According to PET-OMAD-S (machine-learned potential), Mg5In2Ga (space group I4/mmm) has a single-crystal elastic constant C44 of 19.64 GPa, a VRH Poisson's ratio of 0.310, a longitudinal wave speed c_L in a polycrystal of 4.004 km/s, a speed of sound (shear waves, polycrystal) of 2.101 km/s and an elastic Debye temperature θ_D of 252.4 K. According to MACE-MPA-0 (machine-learned potential), Co3GaAl2 (space group P4/mmm) has a single-crystal elastic constant C44 of 128.9 GPa, a VRH Poisson's ratio of 0.266, a longitudinal wave speed c_L in a polycrystal of 6.747 km/s, a speed of sound (shear waves, polycrystal) of 3.809 km/s and an elastic Debye temperature θ_D of 555.6 K. According to PET-OMAD-S (machine-learned potential), Hf3Zr2CN4 (space group I4/mmm, tetragonal) has a single-crystal elastic constant C44 of 115.6 GPa, a VRH Poisson's ratio of 0.249, a longitudinal wave speed c_L in a polycrystal of 6.377 km/s, a speed of sound (shear waves, polycrystal) of 3.688 km/s and an elastic Debye temperature θ_D of 536.8 K. According to MACE-MPA-0 (machine-learned potential), In2Ga4PAs5 (space group P3m1) has a single-crystal elastic constant C44 of 23.09 GPa, a VRH Poisson's ratio of 0.298 and a Vickers hardness (empirical model) of 4.147 GPa.